Calculated properties

Q: What does DFT-HSE06 give for W substituting for As in Ag3AsSe4 [Pmn21] (1 in 4)?
A: The calculated largest gap near EF is 0.805 eV and the calculated energy gap between occupied and unoccupied states is 0.000 eV.

Task: estimate the DFT (LDA) result for MnSn4Te5 [I4] (remark: not the ground state).
Answer: maximum site-projected spin moment 4.590 Bohr magnetons

Q: What does DFT-r2SCAN give for the (010) face of In2IrLa [Cmcm] (10.2 Å film)?
A: The DOS near EF (about ±0.2 eV) is 0.582 states/eV per atom.

Q: What does rev-vdW-DF2 give for HfPtSe3Te [Pm]?
A: The calculated energy gap is 0.0 eV.

Q: What does DFT-r2SCAN give for Sn2GaSb [I-42d]?
A: The ΔHf is 0.0 eV per atom.

Task: estimate the DFT-r2SCAN result for an atomically thin sheet of PdPt3S8 [R-3m] (2 layers).
Answer: electron affinity (EA) 5.3 eV

Task: estimate the HISS result for GeSi3C3Sn [Amm2].
Answer: calculated energy gap 0.0 eV

Q: What does DFT-HSE06 give for neutral antisite Sb on the In sublattice (site 1 of 4) in In4AsSb3 [Pm] (32-atom cell, from the pure elements) (remark: doubtful: it includes the strain energy of another functional's geometry)?
A: The E_form is 1.8 eV.